Simulation summary

r²SCAN on r²SCAN+rVV10 geometries predicts that a surface Pt atom (bonded to 9 Pt, and to C of the adsorbate; 1.0 Å below the adsorbate-free surface's top heavy atom) beside the adsorbed product of the step RuCp2 → C10H9Ru* + H* (RuCp2 dissociates at a C-H bond of a ring) on Pt(111), with a quarter layer of O in fcc hollows (2×2) (coverage 0.94 per nm²) (remark: the program warned about the relaxation's electronic state; the product may have lower forms) has a Bader charge of Pt (ground state) of 0.09 e and a Bader charge of Pt (with the core hole, counting its charge) of 0.11 e.

r2SCAN predicts that a Pt atom occupying a Ni lattice site (Pt_Ni) in nickel disilicide [Fm-3m] has a Bader charge of Pt of -2.28 e, a magnetic moment of Pt of 0 μB, a relaxation volume of 9.8 Å³ and a shortest Pt-Si distance of 2.45 Å.

r2SCAN predicts that Pt_i diffusion in ditantalum nitride [P-31m] has a Bader charge of Pt (at the transition state) of -1.34 e, a magnetic moment of Pt (at the transition state) of 0 μB, a relaxation volume (at the transition state) of 19.9 Å³, a shortest Pt-Ta distance (at the transition state) of 2.29 Å and a shortest Pt-N distance (at the transition state) of 2.76 Å.

r2SCAN predicts that Pt migration by the vacancy mechanism in ScAl [Pm-3m] (on Al's site, paired with a vacancy of Al) has a Bader charge of Pt (in the lowest state) of -2.63 e, a magnetic moment of Pt (in the lowest state) of 0 μB, a relaxation volume (in the lowest state) of -7.6 Å³, a shortest Pt-Sc distance (in the lowest state) of 2.81 Å and a shortest Pt-Al distance (in the lowest state) of 3.21 Å.

r2SCAN predicts that interstitial Pt in amorphous W50Si20N30 (relaxed from the largest voids, mean over sites) (remark: a learned potential made the glass) has a Bader charge of Pt (at the easiest hop's saddle) of -1.23 e, a Bader volume of Pt (at the easiest hop's saddle) of 20.6 Å³, a magnetic moment of Pt (at the easiest hop's saddle) of 0 μB and a distance from Pt to its nearest atom (at the easiest hop's saddle) of 2.24 Å.